Calculated properties

product complex of the gas-phase ligand exchange Hf(N(CH3)2)4 + SiH2I2 → Hf(N(CH3)2)3I + SiH2IN(CH3)2, multiplicity: singlet by ωB97X-D3(BJ) -> entropy relative to the separated reactants at 298 K and 1 bar -244.4 J/(mol K), d(N–Si) of the additional bond between the reactants 1.98 Å, MBO(N–Si) for the additional bond between reactants 1 and 2 0.61, total Hirshfeld charge of the reactant 1 fragment 0.36 e
an intermediate of the gas-phase ligand exchange WH(O)2Cl + BH3 → WH2(O)2 + BH2Cl, singlet, with both the old and the new bonds by ωB97X-D3(BJ) -> entropy relative to the separated reactants at 298 K and 1 bar -154.3 J/(mol K), d(W–B) of the additional bond between the reactants 2.38 Å, MBO(W–B) for the additional bond between reactants 1 and 2 0.29, d(W–H) of the additional bond between the reactants 2.19 Å, MBO(W–H) for the additional bond between reactants 1 and 2 0.17, total Hirshfeld charge of the reactant 1 fragment 0.07 e
an intermediate of the gas-phase ligand exchange Hf(N(CH3)2)3Cp + AlCl3 → Hf(N(CH3)2)2CpCl + Al(N(CH3)2)Cl2, singlet, with both the old and the new bonds, off the path by ωB97X-D3(BJ) -> entropy relative to the separated reactants at 298 K and 1 bar -220.4 J/(mol K), total Hirshfeld charge of the reactant 1 fragment 0.19 e
an intermediate of the gas-phase ligand exchange MoO2(acac)2 + BH3 → MoH(O)2(acac) + BH2OC(CH3)(CHC(CH3)(O)), singlet, with both the old and the new bonds; acac: acetylacetonate by ωB97X-D3(BJ) -> entropy relative to the separated reactants at 298 K and 1 bar -157.4 J/(mol K), total Hirshfeld charge of the reactant 1 fragment 0.33 e